a-InGaZnO4, O atom (bonded to 3 In and 1 Ga; 2.70 Å from the defect) at interstitial H (charge -1; as a hydroxyl; nearest metals Ga at 2.3 Å, Ga at 2.4 Å, Ga at 2.7 Å, Zn at 2.7 Å and Zn at 2.7 Å) by HSE06 on r2SCAN geometries (remark: such values missed their lab check; a learned potential made the glass; the structure isn't a minimum in HSE06; it may ionize in a larger cell; metals trap two of the electrons, and in HSE06 such forms are almost never as stable as charge +1; includes a lasting rearrangement of the glass) → ¹⁷O quadrupolar coupling constant C_Q -2.22 MHz
amorphous InGaZnO_x (In/Ga/Zn molar ratio 2/1/1), O atom (bonded to 3 In and 1 Ga at 1.97 to 2.22 Å), defect-free quenched configuration #6 by HSE06 on r2SCAN geometries (remark: such values missed their lab check; a learned potential made the glass) → ¹⁷O quadrupolar coupling constant C_Q 3.69 MHz